Computed values

formula & case & functional & remark & result \\
\hline
amorphous In-Ga-Zn oxide (In:Ga:Zn = 2:1:3) & Ga atom (with a share of the trapped electrons; neighbours O at 1.87, 1.90 and 1.93 Å; nearest metal Zn at 2.69 Å; 1.65 Å from the defect) at an O vacancy (charge 0; the missing O was bonded to 1 In, 1 Ga and 1 Zn; nearest metals Ga at 1.7 Å, Zn at 1.7 Å, In at 2.2 Å, In at 3.0 Å and Zn at 3.3 Å) & LAK ΔSCF on r2SCAN geometries & not checked against measurements; a learned potential made the glass & Ga 2p core-level shift (CLS) from the mean Ga binding energy in the pristine film -0.61 eV \\
amorphous In-Ga oxide (In:Ga = 1:1) & Ga atom (neighbours O at 1.80, 1.82, 1.85 and 1.93 Å; nearest metal In at 3.00 Å; 3.06 Å from the defect) at interstitial H (charge +1; as a hydroxyl; nearest metals In at 2.5 Å, Ga at 2.5 Å, Ga at 2.7 Å, Ga at 3.1 Å and Ga at 3.1 Å) & r2SCAN ΔSCF & not checked against measurements; a learned potential made the glass; includes a lasting rearrangement of the glass; without the cell's charged background, about 0.2 eV higher per unit of positive charge & Ga 2p core-level shift (CLS) from the mean Ga binding energy in the pristine film 0.61 eV \\
gallium zinc oxide (amorphous, 5 Ga per 1 Zn) & Ga atom (neighbours O at 1.90, 1.92, 2.00 and 2.00 Å; H at 1.61 Å; nearest metal Ga at 2.93 Å; 1.61 Å from the defect) at an O vacancy with one H 2.1 Å away (charge -1; as H on metal; the missing O was bonded to 3 Ga; the metals nearest to the vacant site are Ga at 1.5 Å, Ga at 1.6 Å, Ga at 2.1 Å, Ga at 3.2 Å and Zn at 3.3 Å) & HSE06 ΔSCF on r2SCAN geometries & not checked against measurements; a learned potential made the glass; metals trap two of the electrons; without the cell's charged background, about 0.2 eV higher per unit of positive charge & Ga 2p core-level shift (CLS) from the mean Ga binding energy in the pristine film -0.23 eV \\
fully strained Al0.25Ga0.75N epilayer on GaN(0001) & Ga atom (bonded to 3 N at 1.95 to 2.00 Å; 1.9 Å from the defect's centre; 6.1 Å into the GaN from the interface at the Ga face (0001) of GaN) at an N vacancy (charge 0; spin moment 1 μB; 6.2 Å into the GaN from the interface at the N face (000-1) of GaN) in a stack & r2SCAN ΔSCF on HSE06 geometries & atoms' shifts narrowly missed their lab check; one small model of the interface; the alloy is an ordered stand-in; the mean of any spin-split line & Ga 2p core-level shift (CLS) from the mean binding energy inside the GaN in the absence of the defect -0.25 eV \\
amorphous Ga2O3 (a-Ga2O3) & Ga atom (neighbours O at 1.82, 1.88 and 1.92 Å; H at 1.54 Å; nearest metal Ga at 3.15 Å; 1.54 Å from the defect) at an O vacancy holding one H (charge -1; as H on metal; the missing O was bonded to 3 Ga; nearest metals Ga at 1.7 Å, Ga at 1.9 Å, Ga at 2.1 Å, Ga at 3.1 Å and Ga at 3.3 Å) & r2SCAN ΔSCF & not checked against measurements; a learned potential made the glass; metals trap two of the electrons; includes a lasting rearrangement of the glass; without the cell's charged background, about 0.2 eV higher per unit of positive charge & Ga 2p core-level shift (CLS) from the mean Ga binding energy in the pristine film -0.38 eV \\
a-HfO2 on a-In3GaZn2O8 & Ga atom (bonded to 4 O at 1.85 to 1.89 Å and 1 F at 2.17 Å; bonded to the added F; 3.6 Å into the amorphous In3GaZn2O8 from the interface) at an O vacancy with added F (charge +1; 2.8 Å into the amorphous In3GaZn2O8 from the interface) in a stack & PBEsol ΔSCF on HSE06 geometries & atoms' shifts narrowly missed their lab check; one small model of the interface & Ga 2p binding energy shift relative to the average inside the defect-free amorphous In3GaZn2O8 0.68 eV; initial-state contribution to the Ga 2p core-level shift relative to the mean line position inside defect-free amorphous In3GaZn2O8 0.62 eV; screening contribution to the Ga 2p binding-energy shift with respect to the average inside the a-In3GaZn2O8 without the defect 0.06 eV \\
a-SiO2 on a-InGaZnO4 & Ga atom (bonded to 4 O at 1.81 to 1.95 Å; 3.4 Å from the defect's centre; 3.6 Å into the amorphous InGaZnO4 from the interface) at an O vacancy with 2 N in place of 2 O beside it (charge 0; 1.0 Å into the amorphous InGaZnO4 from the interface) in a stack & r2SCAN ΔSCF on HSE06 geometries & atoms' shifts narrowly missed their lab check; one small model of the interface; includes a wider rearrangement of the stack & Ga 2p binding energy shift relative to the average inside the defect-free amorphous InGaZnO4 -0.04 eV \\
amorphous In-Ga oxide (In:Ga = 1:5) & nearest metal to an H on metal at an O vacancy holding two H (charge +2) & LAK ΔSCF on r2SCAN geometries & not checked against measurements; a learned potential made the glass; without the cell's charged background, about 0.2 eV higher per unit of positive charge; some sites include a lasting rearrangement of the glass & average Ga 2p binding energy shift for 9 sites occupied by Ga, with respect to the Ga average in the defect-free film 0.24 eV; min. ΔBE(Ga 2p) (9 Ga sites, vs. mean Ga BE of the defect-free film) -0.09 eV; Ga 2p binding energy minus its mean over Ga atoms in the defect-free film, highest of 9 sites where the atom in question is Ga 0.59 eV; average Ga 2p BE shift for the 4 sites with 3 O and 1 H nearest neighbors (vs. the Ga mean in the defect-free film) 0.36 eV; average Ga 2p BE shift for the 5 sites with 4 O and 1 H nearest neighbors (vs. the Ga mean in the defect-free film) 0.14 eV \\
amorphous mixed oxide of indium, gallium and zinc in the atomic proportions 4:1:1 & Ga atom (neighbours O at 1.82, 1.86 and 1.86 Å; H at 1.65 Å; nearest metal In at 3.14 Å; 1.65 Å from the defect) at an O vacancy holding one H (charge +1; as H on metal; the missing O was bonded to 2 In, 1 Ga and 1 Zn; nearest metals Ga at 1.9 Å, In at 2.3 Å, Zn at 2.5 Å, In at 2.7 Å and In at 3.9 Å) & HSE06 ΔSCF on r2SCAN geometries & not checked against measurements; a learned potential made the glass; without the cell's charged background, about 0.2 eV higher per unit of positive charge & Ga 2p core-level shift (CLS) from the mean Ga binding energy in the pristine film 0.29 eV \\
Al2O3/GaN(0001) interface & Ga atom (bonded to 2 O at 1.90 to 2.04 Å and 2 N at 1.92 to 1.93 Å; bonded to the added O; 0.8 Å into the GaN from the interface at the Ga face (0001) of GaN) at an N vacancy with added O (charge +1; 1.5 Å into the GaN from the interface at the Ga face (0001) of GaN) in a stack & r2SCAN ΔSCF on HSE06 geometries & atoms' shifts narrowly missed their lab check; one small model of the interface; the glass has partly ordered & ΔBE (Ga 2p, same atom, with defect minus without) 0.89 eV \\
amorphous Al2O3 on β-Ga2O3(-201) & Ga atom (bonded to 1 H at 1.57 Å and 3 O at 1.88 to 1.93 Å; bonded to the added H; 0.2 Å into the β-Ga2O3 from the interface) at interstitial H (charge -1; 1.1 Å into the amorphous Al2O3 from the interface) in a stack & PBEsol ΔSCF on HSE06 geometries & atoms' shifts narrowly missed their lab check; one small model of the interface; the glass has partly ordered & shift in Ga 2p binding energy relative to the average Ga 2p line in pristine β-Ga2O3 -0.96 eV; initial-state part of the Ga 2p shift (relative to the mean line inside the β-Ga2O3 without the defect) -0.71 eV; final-state (screening) part of the Ga 2p shift (relative to the mean line inside the β-Ga2O3 without the defect) -0.25 eV \\
amorphous In-Ga oxide (In:Ga = 2:1) & Ga atom (with a share of the trapped electrons; neighbours O at 1.90, 2.00 and 2.06 Å; H at 1.79 Å; nearest metal In at 2.75 Å; 1.5 Å from the defect) at an O vacancy holding one H (charge -1; as H on metal; the missing O was bonded to 2 In and 1 Ga; nearest metals Ga at 1.5 Å, In at 2.0 Å, In at 2.6 Å, In at 3.2 Å and Ga at 3.2 Å) & r2SCAN ΔSCF & not checked against measurements; a learned potential made the glass; it may ionize in a larger cell; metals trap two of the electrons, and in HSE06 such forms are almost never as stable as charge +1; without the cell's charged background, about 0.2 eV higher per unit of positive charge & Ga 2p core-level shift (CLS) from the mean Ga binding energy in the pristine film -0.66 eV \\